Calculations on MnPd6Ta (space group P4/mmm) (under 10 GPa) with PBEsol yield a magnetic moment per atom of 0.56 μB/atom.
Calculations on MgLi2SiS2Se2 (space group Fmm2) with PBEsol yield an energy relative to the C2 ordering of 4.954 meV per atom.
With LDA (VWN), we obtain for MgSe (space group P63/mmc) a calculated bandgap energy of 1.76 eV. As measured, MgSe (zinc blende, F-43m) has a band gap of 4.05 eV (300 K).
Calculations on Mg6O8Sn (space group Fm-3m) (biaxially strained by +1.5% in the (001) plane, cell otherwise fixed) with rigid-ion Morse (force field) yield an energy difference ΔE with respect to the unstrained lattice of 4.290 meV per atom and an average in-plane stress (tensile positive) of 4.120 GPa.
Calculations on AlGa3S2SeTe (space group P1) (P1 atomic arrangement with 0% mixed pairs) with MACE-MPA-0+D3(BJ) (machine-learned potential) yield an energy relative to the Cm ordering of 30.81 meV per atom.
With r2SCAN, we obtain for As2BaCu4 (space group R-3m) (biaxially strained by +1.6% in the (0001) plane, cell otherwise fixed) a density of states N(E) averaged over approximately E_F ± 0.2 eV of 0.190 states/eV per atom and an average in-plane stress (tensile positive) of 3.195 GPa.
Calculations on AgCr4Se8Zn (space group F-43m) with PET-OMat-S (machine-learned potential) (remark: without LO-TO splitting) yield a top zone-centre optical mode of 283 cm⁻¹.
With DD-r2SCANH, we obtain for β-tetrathiafulvalene (C6H4S4) a calculated E_g (direct) of 3.628 eV.